First-principles data

Within r2SCAN with HSE06 band edges, Zr on Y's site in α-YSF in P4/nmm (remark: further charges may be stable) is found to have a number of unpaired electrons in the +1 charge state of 0.00 and a number of unpaired electrons in the 0 charge state of 1.
Silicon on the boron site (Si_B) in calcite-type InBO3 was studied in r2SCAN with HSE06 band edges, where its number of unpaired electrons in the +1 charge state equals 0.00 and its number of unpaired electrons in the 0 charge state equals 1.